Calculated properties

| formula | system | functional | remark | result |
|---|---|---|---|---|
| a-InGaZnO (In:Ga:Zn = 1:4:1) | O atom (bonded to 1 Ga and 3 Zn; to 1 Ga and 2 Zn without the defect; 2.66 Å from the defect) at an O vacancy holding two H (charge +2; as one H on metal and a hydroxyl; the missing O was bonded to 1 In, 1 Ga and 1 Zn; nearest metals Ga at 2.1 Å, Zn at 2.2 Å, In at 2.7 Å, Ga at 2.8 Å and Zn at 3.1 Å) | HSE06 on r2SCAN geometries | such values missed their lab check; a learned potential made the glass | quadrupole coupling C_Q of ¹⁷O -2.83 MHz |
| amorphous ternary oxide containing gallium and zinc in a mole ratio of 1 to 1 | O atom (bonded to 1 Ga and 3 Zn at 1.90 to 2.05 Å), pristine, quenched model 5 | HSE06 on r2SCAN geometries | such values missed their lab check; a learned potential made the glass | quadrupole coupling C_Q of ¹⁷O 1.23 MHz |
| amorphous ternary oxide containing indium and zinc in a mole ratio of 5 to 1 | O atom (bonded to 3 In; 2.52 Å from the defect) at interstitial H (charge -1; as H on metal; nearest metals In at 1.7 Å, In at 1.8 Å, In at 2.7 Å, Zn at 3.4 Å and Zn at 3.6 Å) | HSE06 on r2SCAN geometries | such values missed their lab check; a learned potential made the glass; usually not the lowest form at this charge | quadrupole coupling C_Q of ¹⁷O 4.88 MHz |
| amorphous ternary oxide containing indium and gallium in a mole ratio of 1 to 5 | O atom (bonded to 2 In and 2 Ga at 1.91 to 2.33 Å), pristine, quenched model 5 | r²SCAN | such values missed their lab check; a learned potential made the glass | quadrupole coupling C_Q of ¹⁷O 2.74 MHz; field-gradient asymmetry η 0.49 |
| a-InGaZnO (In:Ga:Zn = 2:3:1) | O atom (bonded to 1 In and 2 Ga; 3.74 Å from the defect) at interstitial H (charge +1; as a hydroxyl; nearest metals In at 2.5 Å, In at 2.6 Å, In at 2.8 Å, In at 2.9 Å and Ga at 3.1 Å) | HSE06 on r2SCAN geometries | such values missed their lab check; a learned potential made the glass | quadrupole coupling C_Q of ¹⁷O 4.91 MHz |
| amorphous ternary oxide containing indium and zinc in a mole ratio of 2 to 1 | O atom (bonded to 2 In and 2 Zn; 3.50 Å from the defect) at an O vacancy holding two H (charge +2; as one H on metal and a hydroxyl; the missing O was bonded to 1 In and 2 Zn; nearest metals Zn at 1.7 Å, In at 2.1 Å, Zn at 2.5 Å, In at 3.4 Å and In at 3.5 Å) | r²SCAN | such values missed their lab check; a learned potential made the glass | quadrupole coupling C_Q of ¹⁷O -3.13 MHz; field-gradient asymmetry η 0.56 |
| amorphous form of Ga2O3 | O atom (bonded to 3 Ga; 3.96 Å from the defect) at an O vacancy holding one H (charge +1; as H on metal; the missing O was bonded to 3 Ga; nearest metals Ga at 1.7 Å, Ga at 1.9 Å, Ga at 2.8 Å, Ga at 2.9 Å and Ga at 3.2 Å) | r²SCAN | such values missed their lab check; a learned potential made the glass | quadrupole coupling C_Q of ¹⁷O 7.44 MHz; field-gradient asymmetry η 0.31 |
| amorphous ternary oxide containing indium and gallium in a mole ratio of 2 to 1 | O atom (bonded to 2 In and 1 Ga; 2.80 Å from the defect) at interstitial H (charge -1; as H on metal; nearest metals In at 1.8 Å, In at 2.0 Å, Ga at 2.7 Å, In at 3.5 Å and In at 3.6 Å) | HSE06 on r2SCAN geometries | such values missed their lab check; a learned potential made the glass; usually not the lowest form at this charge; includes a lasting rearrangement of the glass | quadrupole coupling C_Q of ¹⁷O 4.08 MHz |
| amorphous ternary oxide containing gallium and zinc in a mole ratio of 2 to 1 | O atom (bonded to 2 Ga and 1 Zn; 2.61 Å from the defect) at an O vacancy holding one H (charge -1; as H on metal; the missing O was bonded to 3 Ga; nearest metals Ga at 1.6 Å, Ga at 1.7 Å, Ga at 2.2 Å, Zn at 3.3 Å and Ga at 3.5 Å) | r²SCAN | such values missed their lab check; a learned potential made the glass; metals trap two of the electrons | quadrupole coupling C_Q of ¹⁷O 5.66 MHz; field-gradient asymmetry η 0.17 |
| amorphous ternary oxide containing indium and gallium in a mole ratio of 1 to 1 | O atom (bonded to 1 In and 2 Ga; 3.35 Å from the defect) at an O vacancy (charge +2; the missing O was bonded to 1 In and 2 Ga; nearest metals Ga at 1.7 Å, Ga at 1.8 Å, In at 2.1 Å, Ga at 2.9 Å and Ga at 3.2 Å) | LAK on r2SCAN geometries | such values missed their lab check; a learned potential made the glass; includes a lasting rearrangement of the glass | quadrupole coupling C_Q of ¹⁷O 5.31 MHz |
| amorphous In-Zn oxide (In:Zn = 1:5) | O atom (bonded to 4 Zn at 1.93 to 1.99 Å), defect-free, quenched sample 6 | r²SCAN | such values missed their lab check; a learned potential made the glass | quadrupole coupling C_Q of ¹⁷O 3.54 MHz; field-gradient asymmetry η 0.54 |
| a-InGaZnO (In:Ga:Zn = 3:1:1) | O atom (bonded to 4 In; 3.54 Å from the defect) at an O vacancy (charge 0; the missing O was bonded to 4 In; nearest metals In at 1.8 Å, In at 2.1 Å, In at 2.4 Å, In at 2.6 Å and In at 3.8 Å) | r²SCAN | such values missed their lab check; a learned potential made the glass | quadrupole coupling C_Q of ¹⁷O -1.88 MHz; field-gradient asymmetry η 0.72 |
| amorphous In-Ga-Zn oxide (In:Ga:Zn = 5:1:3) | O atom (bonded to 1 In, 2 Ga and 1 Zn at 1.88 to 2.19 Å), defect-free, quenched sample 6 | HSE06 on r2SCAN geometries | such values missed their lab check; a learned potential made the glass | quadrupole coupling C_Q of ¹⁷O 2.89 MHz |
| amorphous ternary oxide containing indium and gallium in a mole ratio of 1 to 2 | O atom (bonded to 3 Ga; 3.75 Å from the defect) at interstitial H (charge -1; as H on metal; nearest metals Ga at 1.8 Å, In at 2.0 Å, In at 2.1 Å, Ga at 3.0 Å and Ga at 3.6 Å) | LAK on r2SCAN geometries | such values missed their lab check; a learned potential made the glass; usually not the lowest form at this charge | quadrupole coupling C_Q of ¹⁷O 4.75 MHz |
| amorphous ternary oxide containing gallium and zinc in a mole ratio of 1 to 5 | O atom (bonded to 1 Ga and 3 Zn at 1.86 to 2.16 Å), pristine, quenched model 6 | r²SCAN | such values missed their lab check; a learned potential made the glass | quadrupole coupling C_Q of ¹⁷O 2.63 MHz; field-gradient asymmetry η 0.85 |
| amorphous ternary oxide containing indium and zinc in a mole ratio of 1 to 1 | O atom (bonded to 1 In and 3 Zn; to 2 In and 2 Zn without the defect; 2.40 Å from the defect) at an O vacancy holding one H (charge +1; as H on metal; the missing O was bonded to 2 In and 2 Zn; nearest metals Zn at 1.9 Å, In at 2.1 Å, In at 2.2 Å, Zn at 2.3 Å and Zn at 3.0 Å) | r²SCAN | such values missed their lab check; a learned potential made the glass | quadrupole coupling C_Q of ¹⁷O -2.59 MHz; field-gradient asymmetry η 0.12 |